Computed values

1. adsorbed Ni(CH2CHCH2) on Al-terminated NiAl(100): rev-vdW-DF2 q_ads (Bader) -2.21 e, ΔΦ upon adsorption (1 adsorbate per 1.0 nm²) -0.22 eV, upper end of the adsorbate's harmonic vibrational spectrum 3074 cm^-1
2. TiO2(001) (anatase, hydroxylated, terminal OH at 4.7 nm⁻²), surface O atom (bonded to H and Ti, and to Zr of the adsorbate; donating an H bond to O; 0.1 Å below the adsorbate-free surface's top heavy atom) beside reacted Zr(NMe2)4 (turned into C8H26N4Zr (with H2 from the slab, on O)), θ = 0.78 nm⁻²: PBEsol ΔSCF on r2SCAN+rVV10 geometries (remark: its lab check passed, but had no case like this; the real surface's full reconstruction is left out; other products may be lower) O 1s BE (vs. E_vac of the adsorbate-free surface, one-point calibration to experiment) 536.92 eV, O 1s core-level shift with respect to the substrate line 1.24 eV
3. amorphous Ga-Zn oxide (Ga:Zn = 1:2), Zn atom (bonded to 4 O; 3.59 Å from the defect) at an O vacancy (charge 0; the missing O was bonded to 1 Ga and 3 Zn; nearest metals Zn at 1.4 Å, Ga at 1.7 Å, Zn at 1.9 Å, Zn at 2.4 Å and Zn at 3.4 Å): r²SCAN (remark: such values missed their lab check; a learned potential made the glass) nuclear quadrupole coupling constant C_Q of ⁶⁷Zn 22.4 MHz, quadrupole asymmetry parameter η 0.43
4. amorphous In-Zn oxide (In:Zn = 1:5), O atom (bonded to 1 In and 3 Zn; 2.94 Å from the defect) at an O vacancy with one H 2.3 Å away (charge -1; as H on metal; the missing O was bonded to 1 In and 4 Zn; the metals nearest to the vacant site are Zn at 1.5 Å, Zn at 1.7 Å, Zn at 2.0 Å, Zn at 2.4 Å and In at 2.4 Å): LAK on r2SCAN geometries (remark: such values missed their lab check; a learned potential made the glass; it may ionize in a larger cell; metals trap two of the electrons, and in HSE06 such forms are almost never as stable as charge +1) NQCC C_Q for ¹⁷O -2.70 MHz
5. bare, unpassivated (-111) surface of the monoclinic polymorph of HfO2, Ga atom (in C4H10Ga; bonded to 2 C, and to 2 O of the surface) of the adsorbed product of the step GaEt3 → GaEt2* + Et*, θ = 0.76 nm⁻²: PBEsol ΔSCF on r2SCAN+rVV10 geometries (remark: not checked against measurements; the product may have lower forms) Ga 2p3/2 core-level binding-energy shift relative to Ga bonded to 3 C in gaseous GaEt3 -0.76 eV
6. amorphous SiO2/amorphous InGaZnO4 heterostructure, added N atom (bonded to 1 O at 1.47 Å, 1 Si at 1.78 Å, 1 Zn at 1.91 Å and 1 In at 2.28 Å; 0.3 Å into the amorphous InGaZnO4 from the interface) at an O vacancy with added N (charge +1; 0.3 Å into the amorphous InGaZnO4 from the interface) in a stack: HSE06 (remark: one small model of the interface; includes a wider rearrangement of the stack) nitrogen partial atomic charge (IAO scheme, ground state) -0.75 e
7. amorphous In-Ga-Zn oxide (In:Ga:Zn = 3:2:1), O atom (bonded to 3 In and 1 Zn; 3.34 Å from the defect) at interstitial H (charge -1; as a hydroxyl; nearest metals Zn at 2.4 Å, Ga at 2.4 Å, Ga at 2.5 Å, Ga at 2.7 Å and In at 2.9 Å): r²SCAN (remark: such values missed their lab check; a learned potential made the glass; metals trap two of the electrons, and in HSE06 such forms are almost never as stable as charge +1; includes a lasting rearrangement of the glass) NQCC C_Q for ¹⁷O 1.84 MHz, quadrupole asymmetry parameter η 0.34
8. GaAs, Cl in an interstitial position, charge state +1, free-carrier scattering neglected, defect concentration 1 × 10²⁰ cm⁻³, T = 300 K, RTA: r2SCAN + T-matrix and Boltzmann transport (remark: this method missed its lab check on dopants that give free carriers; the defect's scattering is probably a little low; rough, as an atom is too loosely held to be harmonic) phonon frequency at 50% thermal conductivity accumulation 1.7 THz, phonon mean free path at 50% cumulative thermal conductivity 97 nm
9. short-circuited Pt(111)/wurtzite Al0.67Sc0.33N(0001)/Pt(111) capacitor, 8 cation planes thick, ordered alloy with zigzag chains of the rarer cation, fcc Pt strained to fit the film, abrupt single-domain model, polarized from bottom to top, with one N vacancy in the layer of cation plane 7 from the bottom, one per 55 Å², neutral cell: LDA on r2SCAN+rVV10 geometries (remark: not checked against measurements) energy of vacancy formation (uncorrected, N2 reservoir at 0 K) 3.80 eV
10. a shorted capacitor of wurtzite Al0.67Sc0.33N (0001) between Al(111) electrodes, 8 cation planes thick, ordered alloy with zigzag chains of the rarer cation, fcc Al strained to fit the film, abrupt single-domain model, polarized from bottom to top, with one N moved from the film's outermost layer into the electrode at the bottom interface, one per 55 Å², neutral cell, planes counted from the interface that the polarization points away from: r2SCAN+rVV10 (remark: not checked against measurements; an electrode reconstructed) out-of-plane polar cation–anion displacement δz in cation plane 7 0.50 Å, out-of-plane polar cation–anion displacement δz in cation plane 8 0.55 Å
11. GaN(0001) covered with ¾ Cl per top-layer Ga, one impact of a neutral 50 eV Ar atom, at normal incidence, aiming point 0.1 Å from the highest-lying atom (Cl), impact line 0.13 Å from Cl 2.1 Å higher than the top and 0.40 Å from Ga at the top, slab temperature 0 K, depths taken below the host's highest atom, negative above it: r2SCAN molecular dynamics (remark: one trajectory, not a mean) depth of the impinging particle after 0.8 fs of simulation time -5.77 Å, depth of the impinging particle after 5 fs of simulation time -5.12 Å, depth of the impinging particle after 9.2 fs of simulation time -4.47 Å, depth of the impinging particle after 13.5 fs of simulation time -3.83 Å, depth of the impinging particle after 18.8 fs of simulation time -3.21 Å, depth of the impinging particle after 20.1 fs of simulation time -3.12 Å
12. hexagonal NbSi2 [P6_222], bound C–vacancy pair, with the vacancy on the Nb site,, C coordination: 4 Si, incl. E_f(V_Nb) vs. elemental Nb, C source: CH4, H2 released: r²SCAN (remark: not checked against measurements) energy of solution ΔE_sol (ZPE not included) 7.04 eV, solution energy E_sol including zero-point energy 6.46 eV
13. an extra F atom in amorphous TaC, mean over cells: r²SCAN (remark: not checked against measurements; an unconverged hop may be higher; leaves out a cell with no converged saddle; a learned potential made the glass) ΔZPE of the permeation activation energy, from gas-phase F2 0.03 eV
14. the reaction Ru(CH2CHCHCH2)(PhEt)* → Ru(CH2CHCHCH2)* + PhEt* on Ru(0001) precovered with 7.5 H per nm², 1.59 nm² cell, PhEt: ethylbenzene: harmonic transition-state theory on rev-vdW-DF2 (remark: this method missed its lab check on clean surfaces' barriers; a bond is so stretched that an adsorbate may be little more than its pieces; may be too fast, as any rise to the separated fragments isn't counted) lg(k_fwd/s⁻¹) at 200 °C 12.6, lg(k_fwd/s⁻¹) at 300 °C 12.6, lg(k_fwd/s⁻¹) at 400 °C 12.6
15. gaseous P(NEtMe)2(OH), name: bis(ethylmethylamino)(hydroxy)phosphine: r2SCAN-D4//ωB97X-D3(BJ) (remark: not checked against measurements) vertical ionisation energy (VIE) 7.30 eV, adiabatic ionization energy 6.81 eV
16. lone cobalt atom on iridium (111) carrying 25% of a monolayer of oxygen: r2SCAN+rVV10 (remark: functionals disagree on its spin; the added element's arrangement is assumed) nearest-neighbour distance to Ir at the saddle point for the most facile hop 2.41 Å, zTS − z_top(clean) for the lowest-barrier hop 0.79 Å, Bader charge at the saddle point of the lowest-barrier hop 0.58 e, absolute Hirshfeld spin moment of the adatom at the saddle point of the easiest hop 2.26 Bohr magnetons